First-principles data

amorphous Ru₅₀Ti₅₀ with one Ru atom replaced by Zr, unweighted average over sites by PBEsol on r2SCAN geometries (remark: not checked against measurements; a learned potential made the glass; only 1 site gave a value; sites were chosen for an easy hop of the host's atom) → ΔE‡ for the hop into a neighboring Ru vacancy 0.14 eV
amorphous Ru₇₂B₂₈ with one Ru atom replaced by Ag, unweighted average over sites by r²SCAN (remark: not checked against measurements; a learned potential made the glass; only 2 sites gave a value; sites were chosen for an easy hop of the host's atom) → ΔE‡ for the hop into a neighboring Ru vacancy 0.45 eV